compound, space group, method, remark, result
Ag3TiF7, R3m, HSE06, -, theoretical energy gap 3.38 eV
KLiCu2Br4, I222, GLLB-SC, -, theoretical energy gap 4.31 eV
ZrTa2AlC2, P63/mmc, PBEsol, without LO-TO splitting, highest-frequency Γ mode without LO–TO splitting 641 cm^-1
Mg2Ir2Al, Immm, vdW-DF-C09, doubtful: it includes the strain energy of another functional's geometry, ΔE_f -0.45 eV/atom